DFT results

Formula	Case	Theory	Remark	Result
Cl-terminated Si0.5Ge0.5(100)-(2×1) surface with one Cl per dimer atom	etch step Cl2(g) → Cl (held as an anion, near the surface but with no covalent bond to it) + Cl (on the site's own Si and its neighbour Ge), with the surface's Si-Ge parted (the first reaction of Cl2 near the Si-Si back bond of (*Ge)(*GeCl)(*Si)SiCl), 1.22 nm² supercell	rev-vdW-DF2//r2SCAN+rVV10	r2SCAN+rVV10 missed its lab check on barriers; another bond may react more easily; one random arrangement of the alloy	activation barrier (from the adsorbed state) 0.45 eV; transition-state energy (relative to the separated reactants) 0.25 eV; reverse barrier 0.52 eV; overall barrier (largest rise from any state to a later one) 0.45 eV
α-Al2O3(0001), hydroxylated, 15.3 bridging OH groups/nm²	reaction O-H* + SiH(NMe2)3 → O-SiH(NMe2)2* + HNMe2 (first ligand exchange), 1.37 nm² supercell	rev-vdW-DF2//r2SCAN+rVV10	r2SCAN+rVV10 missed its lab check on barriers; a more strongly bound state lies off this path	activation barrier (from the adsorbed state) 1.33 eV; overall barrier (largest rise from any state to a later one, desorption included) 1.33 eV
amorphous Si3N4 film surface with NH2 and NH site densities of 4.3 and 4.3 nm⁻², respectively	reaction benzotriazole → C6H4N3* + H* (by N-H scission, opening one of the surface's Si-N bonds), surface cell area 1.16 nm²	HSE06-D3(BJ)//r2SCAN+rVV10	r2SCAN+rVV10 missed its lab check on barriers; its edge-sharing tetrahedra may be unusually reactive; one patch of a glass that a learned potential made; the slab has a lower form	activation barrier (from the adsorbed state) 0.52 eV; transition-state energy (relative to the separated reactants) -0.64 eV
dimer-reconstructed Si(100)-(2×1) surface with each dimer atom capped by one Br	etch step Br2(g) → Br (near the surface, with no covalent bond to it) + Br (on its neighbour Si), with none of the surface's bonds parted, where Br isn't free, but shares its unpaired electron with Br, 2.9 Å away (the first reaction of Br2 near the Si-Si back bond of (*Si)2(*SiBr)SiBr), 1.18 nm² supercell	r2SCAN+rVV10	this method missed its lab check on barriers; a higher saddle may lie on the way; a lower path may exist; a spin crossing wasn't calculated; a structure isn't fully relaxed; another bond may react more easily; the saddle may be that of another motion	activation barrier (from the adsorbed state) 1.50 eV; transition-state energy (relative to the separated reactants) 1.25 eV; reverse barrier 0.04 eV; overall barrier (largest rise from any state to a later one) 1.50 eV
amorphous SiO2 surface bearing 4.1 OH per square nanometer	etch step (*O)2SiF2 + NH3(g) → (*O)SiF2(NH2) + *OH (NH3 breaking the Si-O back bond; once the site has reacted with 1 HF), Si site with initial bond lengths Si-F 1.57, 1.58 Å and Si-O 1.59, 1.61 Å, breaking the 1.59 Å bond, 1.45 nm² cell	RPBE//r2SCAN+rVV10	r2SCAN+rVV10 missed its lab check on barriers; a higher saddle may lie on the way; one patch of a glass that a learned potential made; one site of one small amorphous model; other bonds change too; the saddle covers only part of the step; the surface is metastable, as it has a lower form	activation barrier (from the adsorbed state) 1.41 eV; transition-state energy (relative to the separated reactants) 1.07 eV; reverse barrier 0.75 eV
hydrogen-passivated germanium (001) surface with 2×1 periodicity	reaction Si2H6(g) + H* → SiH3* + SiH4(g) (exchange with a surface group; the two bonds swap partners) at a surface Ge atom, 2.56 nm² supercell	HSE06-D3(BJ)//r2SCAN+rVV10	not checked against measurements	activation barrier (from the adsorbed state) 2.24 eV; transition-state energy (relative to the separated reactants) 1.68 eV; reverse barrier (from the adsorbed products) 2.47 eV; overall barrier (largest rise from any state to a later one, desorption included) 2.24 eV
amorphous HfO2 surface bearing 6.7 OH groups per nm²	reaction C5H13O3Si* + H2O → C5H14O3Si + OH* at a full inhibitor layer of trimethoxy(propyl)silane (bound by Si(nPr)(OMe)3 + H* → SiC5H13O2* + CH4O; 2.5 per nm²), surface cell area 1.19 nm²	ωB97M-V//r2SCAN+rVV10	r2SCAN+rVV10 missed its lab check on layers' densities and losses; one patch of a glass that a learned potential made	activation barrier (from the adsorbed state) 0.98 eV; transition-state energy (relative to the separated reactants) 0.27 eV; reaction energy (from the separated reactants to the adsorbed products) 0.02 eV; reaction energy (from the separated reactants to the separated products) 1.02 eV; desorption energy of the gaseous product 1.01 eV
β2(2×4) reconstruction of otherwise bare GaAs(001)	reaction H* + H* → H2(g) (recombinative desorption) at a threefold atom at the trench's edge and the dimer atom that it bears (Ga-H and As-H), 2.55 nm² supercell	r2SCAN+rVV10	this method missed its lab check on barriers; a higher saddle may lie on the way	activation barrier 1.56 eV; reverse barrier (from the adsorbed products) 1.34 eV
clean Si(001)-(2×1) capped with a single atomic layer of Sb	reaction N (adatom) + Sb (top layer) → N (top layer) + Sb (adatom) (an adatom's exchange into the top layer), 2.36 nm² supercell	r2SCAN+rVV10	not checked against measurements	activation barrier (from an intermediate) 0.59 eV; reverse barrier 2.50 eV
Cu2O(100) with 5.6 bridging OH/nm² (model of native copper oxide)	reaction O-H* + Ru(EtCp)2 → O-Ru(EtCp)* + EtCpH (Ru(EtCp)2 = bis(ethylcyclopentadienyl)ruthenium), surface cell area 1.43 nm²	HSE06-D3(BJ)//r2SCAN+rVV10	r2SCAN+rVV10 missed its lab check on barriers	activation barrier (from the adsorbed state) 2.56 eV; transition-state energy (relative to the separated reactants) 1.31 eV
AlN(10-10) surface passivated with one fluorine atom on every top-layer aluminum and one hydrogen atom on every top-layer nitrogen	etch step *AlF + *NH + HF(g) → *AlF-F + *NH-H (HF splitting its H-F bond over AlF and NH), cell area 0.93 nm²	rev-vdW-DF2//r2SCAN+rVV10	not checked against measurements	activation barrier (from the adsorbed state) 1.67 eV; transition-state energy (relative to the separated reactants) 1.21 eV; reverse barrier 0.22 eV
clean W(110)	reaction HBpin → C6H12BO2* + H* (by C-H scission; HBpin = pinacolborane), surface cell area 1.13 nm²	optB88-vdW//r2SCAN+rVV10	r2SCAN+rVV10 missed its lab check on barriers	activation barrier (from the adsorbed state) 0.70 eV; transition-state energy (relative to the separated reactants) -1.11 eV
H-precovered Si(001)-(2×1), reaction site excepted, with one C atom in the subsurface directly under the site	reaction Cl* + H* → HCl(g) (recombinative desorption) at the two atoms of one dimer (Si-Cl and Si-H), 2.36 nm² supercell	HSE06-D3(BJ)//r2SCAN+rVV10 with a CCSD(T) cluster correction	r2SCAN+rVV10 missed its lab check on barriers; no saddle was found	activation barrier 3.14 eV
amorphous MoO3 slab with a surface OH density of 4.1 per nm², modeling the native oxide on molybdenum	reaction C3H9Si* + H2O → C3H10OSi + H* at a full inhibitor layer of (dimethylamino)trimethylsilane (bound by SiMe3(NMe2) + H* → SiC3H9* + C2H7N; 2.7 per nm²), surface cell area 1.46 nm²	rev-vdW-DF2//r2SCAN+rVV10	r2SCAN+rVV10 missed its lab check on layers' densities and losses; an approximate top, which may be no true saddle; one patch of a glass that a learned potential made	activation barrier (from the adsorbed state) 1.21 eV; transition-state energy (relative to the separated reactants) 0.88 eV
clean TiN(100) slab	etch step NF3(g) → 2 F (each on 1 Ti) + NF (on 2 Ti) (NF3 breaking its N-F bond), 1.16 nm² supercell	r2SCAN+rVV10	not checked against measurements; no saddle was found; the barrier from the intact adsorbed state is unknown	activation barrier (from the start of the path) 0.00 eV
clean Mo(110)	reaction Si(OH)(OtBu)3 → Si(OH)(OtBu)2* + OtBu* (Si(OH)(OtBu)3 = tris(tert-butoxy)(hydroxy)silane), surface cell area 1.12 nm²	RPBE//r2SCAN+rVV10	r2SCAN+rVV10 missed its lab check on barriers; crowded by its periodic images; the adsorbed molecule has a nearly broken bond	activation barrier (from the adsorbed state) 0.22 eV